AlAu4Cu (space group Cmmm); r2SCAN; V/N: 16.0 Å^3/atom
CGa2S (space group I-42d), -3.6% (100) biaxial strain; r2SCAN (remark: doubtful: two programs disagree under PBEsol); V/N: 15.1 Å^3/atom
Al2CaPt (space group R3m); HSE06; DOS within ~0.2 eV of E_F: 0.347 states/eV per atom; Fermi-surface average of v_F: 8.095 10⁵ m/s
Ge2PdZr (space group P4/nmm), using the ZrAuGe2 cell parameters; HSE06 (remark: doubtful); DOS within ~0.2 eV of E_F: 0.406 states/eV per atom
AgGaPdPt (space group Cmm2); r2SCAN; DOS within ~0.4 eV of E_F: 0.268 states/eV per atom
Cu3Sc (space group I4/mmm); r2SCAN; DOS within ~0.2 eV of E_F: 0.406 states/eV per atom; Fermi-surface average of v_F: 5.423 10⁵ m/s; orientationally averaged unscreened plasma frequency: 5.043 eV; Drude ħω_p (ab-plane component): 5.577 eV; c-axis Drude plasma frequency: 3.751 eV; orientation-averaged ρλ product: 11.94 10⁻¹⁶ Ω m²
Au6SnW (space group P4/mmm); rMGGAC; DOS within ~0.2 eV of E_F: 0.475 states/eV per atom
SiTiZr (space group I4/mmm), +1.2% (001) biaxial strain; WC; DOS within ~0.2 eV of E_F: 1.024 states/eV per atom
Ba2Mg2S3Se (space group Pmm2), uniaxial strain ∥ [001]: +2%, transverse dimensions constant; PBEsol; static relative permittivity: 14.6
Rb3OBr (space group Pm-3m); r2SCAN; directional harmonic mean hole mass ⟨1/m_h*⟩⁻¹: 1.103 mₑ
WC-type SeZr; GFN1-xTB (tight binding); V/N: 22.1 Å^3/atom
CsF6GaSn (space group P1); r2SCAN (remark: doubtful); directional harmonic mean hole mass ⟨1/m_h*⟩⁻¹: 2.429 mₑ
Ni2PdZn3 (space group P4/mmm); r2SCAN; density ρ: 9.405 g/cm³; mean nearest-neighbor separation: 2.503 angstrom; a: 2.955 angstrom; c-axis lattice parameter: 8.491 angstrom; mean distance between the nickel site and the 8 closest atoms: 2.481 angstrom
LiPSr (space group P-6m2); CHGNet 0.3.0 (machine-learned potential); lowest optical phonon frequency at Γ (imaginary shown as negative): 86.57 cm⁻¹
Al2GaZr (space group I4/mmm); PET-OMAD-S (machine-learned potential); stiffness matrix element C44: 75.98 GPa; VRH Poisson's ratio: 0.201; longitudinal sound velocity v_l (polycrystalline): 6.203 km/s; v_t (polycrystal): 3.796 km/s; θ_D^el: 483.3 K
CoRuW (space group Imm2); r2SCAN; DOS within ~0.2 eV of E_F: 0.816 states/eV per atom; Fermi-surface average of v_F: 4.006 10⁵ m/s; degree of spin polarisation around E_F: -40.63 %; largest on-site spin moment: 1.753 μB
H6LuNaRu (space group F-43m), [110], [001] shear strain component = +6.75%; PBEsol+SOC; calculated VBM–CBM gap: 2.47 eV
Cu2TeY2 (space group P-6m2); PBEsol; formation enthalpy: -0.71 eV/atom
FeHf4 (space group I4/m), at 6 GPa; HSE06; net magnetic moment μ: 0.01 μB per atom
BaF8PbRa2 (space group P4/mmm); optB88-vdW (remark: doubtful: it includes the strain energy of another functional's geometry); formation energy referenced to the Pm-3m phases of BaRa3F8 and BaPb3F8: 10.30 meV/atom
FeGeK2Te4 (space group I-42m), -1% uniaxial deformation along [001]; M06-SX; net magnetic moment μ: 0.50 μB per atom
Be4NaSb3 (space group R-3m); PET-OMat-S (machine-learned potential) (remark: without LO-TO splitting); highest phonon wavenumber at q = 0 (without LO–TO splitting): 510 cm⁻¹
Ca2O7V2 (space group P-1), +1% (001) biaxial strain; r2SCAN; strain energy per atom: 1.412 meV/atom; half-trace of the in-plane stress tensor (compression negative): 1.694 GPa
AsAuCa (space group Cmc21); PBEsol; a: 4.396 angstrom; lattice parameter b: 7.580 angstrom; c-axis lattice parameter: 7.795 angstrom; density ρ: 7.978 g/cm³; mean nearest-neighbor separation: 2.733 angstrom; average distance from As to its 3 nearest neighbors: 2.542 angstrom
CoMo3Rh2 (space group P-6m2), at 4 GPa; mBEEF; V/N: 13.6 Å^3/atom
AgSeTeY (space group Cmm2); TASK; directional harmonic mean hole mass ⟨1/m_h*⟩⁻¹: 0.510 mₑ
Cs2SSb2SeTe2 (space group P1); HSE06; density ρ: 4.066 g/cm³; mean nearest-neighbor separation: 2.848 angstrom; a: 7.176 angstrom; lattice parameter b: 7.384 angstrom; c-axis lattice parameter: 7.448 angstrom; average distance from Cs to its 5 nearest neighbors: 3.768 angstrom
AuLuS3Sr (space group Cmcm); MACE-MPA-0 (machine-learned potential); G_VRH: 24.98 GPa; E_Hill: 65.07 GPa; VRH Poisson's ratio: 0.303; longitudinal sound velocity v_l (polycrystalline): 3.575 km/s; v_t (polycrystal): 1.902 km/s; θ_D^el: 224.8 K
Br12CsPb4Rb3 (space group Pm); HSE06; calculated VBM–CBM gap: 3.66 eV
MgTaZr (space group Cmme); PBEsol; V/N: 20.3 Å^3/atom
AuPt (space group R-3m), using the PtPd cell parameters; PET-OMAD-S (machine-learned potential); lowest optical phonon frequency at Γ (imaginary shown as negative): 94.99 cm⁻¹
Ag2MgSe4Si (space group I-42m), +1.5% uniaxial deformation along [001]; HSE06; calculated VBM–CBM gap: 1.75 eV